First-principles data

Within binary-encounter-Bethe (BEB) theory on Hartree-Fock orbitals with an ωB97M-V threshold, gaseous Co(CO)(NO)(N2) (name: carbonyl(dinitrogen)(nitrosyl)cobalt) (remark: not checked against measurements; its ionization threshold is unsure; Hartree-Fock's electronic state may differ from DFT's; spin-contaminated) is found to have an electron-impact total ionization cross section (TICS) at 8 eV of 0.0503 Å², an electron-impact total ionization cross section (TICS) at 10 eV of 0.247 Å², an electron-impact total ionization cross section (TICS) at 12 eV of 0.548 Å², an electron-impact total ionization cross section (TICS) at 15 eV of 1.07 Å², an electron-impact total ionization cross section (TICS) at 20 eV of 2.37 Å² and an electron-impact total ionization cross section (TICS) at 30 eV of 5.37 Å².
Within binary-encounter-Bethe (BEB) theory on Hartree-Fock orbitals with an ωB97M-V threshold, gaseous Ta(NtBu)(NMe2) (name: (tert-butylimido)(dimethylamido)tantalum) (remark: not checked against measurements; Hartree-Fock's electronic state may differ from DFT's) is found to have an electron-impact total ionization cross section (TICS) at 8 eV of 0.947 Å², an electron-impact total ionization cross section (TICS) at 10 eV of 1.89 Å², an electron-impact total ionization cross section (TICS) at 12 eV of 3.27 Å², an electron-impact total ionization cross section (TICS) at 15 eV of 5.70 Å², an electron-impact total ionization cross section (TICS) at 20 eV of 11.1 Å² and an electron-impact total ionization cross section (TICS) at 30 eV of 18.8 Å².